Computed values

Q: What does PBE+U give for HfSn2GeO8 (#6)?
A: The mean electron effective mass is 0.32 electron masses.

Task: estimate the r2SCAN meta-GGA result for ordered Ga1.5Al0.5BN3 (#8).
Answer: mean electron effective mass 0.37 electron masses

Q: What does r2SCAN meta-GGA give for spinel tin nitride (#227)?
A: The mean electron effective mass is 0.12 electron masses.

Task: estimate the DFT-LDA result for Zr3S5Se (#156) (remark: doubtful: the gap is so narrow that the bands may be inverted).
Answer: mean electron effective mass 0.53 electron masses